Simulation summary

formula  symmetry  case  theory  remark  result
amorphous InGaZnO4  -  O atom (neighbours Zn at 1.88 Å (which has 4 O), Zn at 1.98 Å (3 O), Zn at 2.04 Å (4 O), In at 2.49 Å (6 O); 2.61 Å from the defect) at an O vacancy holding one H (charge +1; as H on metal; the missing O was bonded to 1 In and 3 Zn; nearest metals Zn at 1.8 Å, Zn at 2.0 Å, In at 2.2 Å, Zn at 2.6 Å and Ga at 3.3 Å)  HSE06 on r2SCAN geometries  such values missed their lab check; a learned potential made the glass  ¹⁷O QCC (C_Q) -1.90 MHz; EFG asymmetry parameter η 0.43
Ge:In (Fd-3m, [In] = 8.1×10²⁰ cm⁻³, 1.85% of Ge sites)  -  regularly spaced neutral dopants, constrained to the pristine r2SCAN cell, no SO coupling, CBM assigned to the L point  DFT-r2SCAN  the same calculation in HSE06 missed its lab check  optical band gap widening (undoped host, same hole concentration, jellium background) 0.685 eV; hole effective mass from the plasma frequency (undoped host in jellium, same p) 0.294 m₀; unscreened intraband plasma energy ħω_p of the undoped host cell charged with an equal number of holes in jellium 1.95 eV
amorphous SiO2 surface with an OH density of 4.1 nm⁻²  -  reaction O-H* + SiH2I2 → O-SiH2I* + HI, 1.45 nm² supercell  ωB97M-V//r2SCAN+rVV10  r2SCAN+rVV10 missed its lab check on barriers; one patch of a glass that a learned potential made; the slab has a lower form  E_a from the adsorbed state 0.98 eV; E_TS relative to the separated reactants 0.23 eV
amorphous Al2O3 with 7.2 OH per nm²  -  reaction BuPO3H2 → O2P(OH)Bu* + H* (by O-H scission; BuPO3H2 = butylphosphonic acid), 1.11 nm² cell, gas at 10 Pa  transition-state theory on optB88-vdW//r2SCAN+rVV10  r2SCAN+rVV10 missed its lab check on sticking probabilities; one patch of a glass that a learned potential made; other bonds change too; the slab has a lower form; with estimated vibrations  log10 of the rate constant from the adsorbed state in s⁻¹ at 250 °C 7.1
monoclinic hafnium oxide  P21/c, #14  vacancy–hydrogen defect pair (V_{Hf}–H_{i}), net charge -1, oxygen site of coordination number 3, defect symmetry C1  HSE06 at r2SCAN's lattice  the structure may be metastable in r2SCAN; the structure changed as it relaxed  length of the defect's H-O bond 0.968 Å; H...O separation between the hydrogen of the defect and the closest acceptor it points towards 2.254 Å; oxygen–oxygen bond distance in the defect centre 1.438 Å
gallium arsenide (GaAs)  -  copper at the gallium position (CuGa)  DFT-r2SCAN  this charge state isn't settled  nearest-neighbor Cu-As distance (charge state 0) 2.34 Å; off-center displacement of Cu (charge state 0) 0.01 Å
amorphous In-Ga-Zn oxide (In:Ga:Zn = 2:3:1)  -  Ga atom (neighbours O at 1.82, 1.84 and 1.84 Å; nearest metal Ga at 3.16 Å; 1.8 Å from the defect) with the most spin in its sphere at an O vacancy (charge +1; the missing O was bonded to 1 In and 2 Ga; nearest metals Ga at 1.8 Å, In at 2.1 Å, Ga at 2.6 Å, Ga at 3.4 Å and Ga at 3.7 Å)  LAK on r2SCAN geometries  a learned potential made the glass; this form is never the stable one in HSE06  site-projected s spin magnetisation (PAW sphere) 0.049 electrons; p-projected spin density integrated over the atomic PAW sphere 0.063 electrons; local d spin magnetization in the PAW sphere 0.010 electrons
gaseous RuCl2(OH)  -  name: dichloro(hydroxo)ruthenium  ωB97M-V//ωB97X-D3(BJ)  a ground state's spin is unsure  Ru 4d character of the vertically ionized orbital 77 %; Cl 3p character of the vertically ionized orbital 15 %; Ru 5s character of the vertically ionized orbital 6 %; √⟨r²⟩ of the orbital emptied upon vertical ionization 1.3 Å
the reaction SiH3OCH(CH3)2* → SiH2OCH(CH3)2* + H* on Si-terminated C49-TiSi2(021) (axes a < c < b)  -  -  rev-vdW-DF2  the barrier may be too low, as DFT didn't follow the whole path  length of the breaking Si-H bond in the transition state 1.71 Å; rigid-slab imaginary frequency at the first-order saddle point, given as a positive number 173 cm^-1; Bader charge on the adsorbate in the transition state (net) -0.25 e; ZPE correction to the forward barrier -0.07 eV
interstitial O2 in amorphous Ga-Zn-O (Ga:Zn = 1:2)  -  site: beside a void, form at q = 0: triplet O2, metal bonds: none on either O, E_C − E_F = 0 eV, reference: O2(g)  DD-PBE0  a learned potential made the glass; not checked against measurements, and a related check on crystals missed; without dispersion; one site in one model; includes a lasting rearrangement of the glass  E^f (q = -1) 0.11 eV
amorphous indium gallium zinc oxide with an atomic ratio of In:Ga:Zn = 1:1:2  -  O atom (bonded to 2 Ga and 1 Zn at 1.83 to 1.87 Å), quenched structure 2, no defects  HSE06 on r2SCAN geometries  such values missed their lab check; a learned potential made the glass  ¹⁷O QCC (C_Q) 5.57 MHz
Ca2TiO4 member of the Ruddlesden-Popper homologous series  -  (001) film coherently strained by +2% in plane, P42/ncm, undistorted RP cell frame with a ≤ b  r2SCAN+rVV10  this method missed its lab check; r2SCAN+rVV10 missed a lab check of how strain shifts anatase's soft mode  frequency of the soft mode polarized along a 89 cm^-1; wavenumber of the soft transverse optical phonon polarised along b 89 cm^-1; soft-mode frequency along the c axis 187 cm^-1; ratio of the soft-mode dielectric strength to the ionic permittivity along a 0.18; relative weight of the soft mode in the phonon part of the permittivity (E ∥ b) 0.18; fractional soft-mode contribution to ε_ion along c 0.15